MACE-MPA-0 (machine-learned potential) gives CoTeO (P4/nmm) a V/N of 19.8 Å3/atom.
rVV10 predicts that Sn2S3Te (Pmn21) has a cell parameter a of 3.777 Å, a b lattice parameter of 6.725 Å, a c lattice constant of 12.57 Å, a crystallographic density D_x of 4.796 g/cc and an average nearest-neighbor distance of 2.687 Å.
PBEsol gives Ba2ZnGa (P4/mmm) a bulk elastic modulus of 27 GPa.
HSE06 gives Be4Te3Se (Amm2) (+3% biaxial strain in the (010) plane, other dimensions held) a lowest q = 0 optical phonon frequency ν_opt (minus sign if imaginary) of 39.47 cm⁻¹.
HSE06 predicts that cristobalite-type AlPO4 (I-4) ((001)-plane biaxial strain: -1%) has a calculated minimum direct energy gap of 7.584 eV, a strain energy of 0.627 meV/atom and an average in-plane stress (tensile positive) of -0.385 GPa.
rVV10 predicts that Ge4S3SeTe4 (P3m1) has a crystallographic density D_x of 5.236 g/cc, an average nearest-neighbor distance of 2.724 Å, a cell parameter a of 3.575 Å, a c lattice constant of 27.97 Å and a ⟨d_NN⟩ (Ge site, 6-fold coordination) of 2.843 Å.
optB88-vdW predicts that Sc2Y (I4/mmm) has a V/N of 26.6 Å3/atom.
PET-MAD-S 1.6 (machine-learned potential) predicts that CuSn4 (Ccce) (-1% uniaxial strain along [010]) (remark: doubtful) has a lowest q = 0 optical phonon frequency ν_opt (minus sign if imaginary) of 25.32 cm⁻¹.